* LiAlSeBr$_{2}$ (space group C222$_{1}$): derived from G0W0 with the Bethe-Salpeter equation (from r²SCAN) calculated absolute offset of the optical energy gap from 5.2 eV 0.12 eV
* SrP$_{2}$O$_{6}$ (space group C2): DFT (r2SCAN) density 3.16 g/cm^3, atomisation energy per atom 5.52 eV atom⁻¹; vs lab value: SrP2O6 (amorphous): density = 3.2 g/cm³ (metaphosphate glass)
* LuYSe2F2 (space group Immm): DFT (r2SCAN) volume per atom 24.6 A^3/atom
* SrZn$_{2}$As$_{2}$ (space group P-3m1): hybrid DFT (HSE06) enthalpy of formation -0.79 eV atom⁻¹
* Ba2YPaO6 (space group R-3): DFT (r2SCAN) magnetization M 0.00 μB/atom
* Rb$_{5}$(AsO$_{4}$)(ClO$_{4}$)$_{2}$ (space group R3m): DFT (r2SCAN) high-frequency dielectric constant ε$_{∞}$ (r2SCAN) 2.32
* NaLi$_{2}$GaP$_{2}$ (space group I-42d): HSEsol calculated VBM–CBM gap 2.15 eV
* Cr2Ni3B6 (space group Amm2): DFT (r2SCAN) magnetization M 0.00 μB/atom